Calculations on BeHg2Te3 in Cmc2_1 with DFT-PBEsol yield a m_h* (harmonic average over directions) of 0.119 m_e, a Voigt–Reuss–Hill shear modulus of 19.83 GPa, a VRH-averaged elastic modulus E of 52.17 GPa, a median energy of optical transitions of 3.046 eV and a Poisson's ratio (Hill) of 0.315.